First-principles data

formula  system  method  remark  ¹⁷O isotropic hyperfine coupling constant [MHz]  axial component of the ¹⁷O hyperfine tensor, (A∥ − A$_{iso}$)/2 [MHz]
ferroelectric orthorhombic hafnium oxide  vacancy–Ti defect pair (Vac$_\text{O}$–Ti$_\text{Hf}$), charge -1, spin 1/2, on the O site with 4 Hf at a mean 2.18 Å, about C1 symmetry, nucleus: O with 2 Hf at 2.00 to 2.07 Å and 1 Ti at 2.13 Å, 2.13 Å from the atom with the most spin  r²SCAN on HSE06 geometries  the electron may be partly the host's own; in a test radical the isotropic part was over 25% off the all-electron value  -4.40  -2.61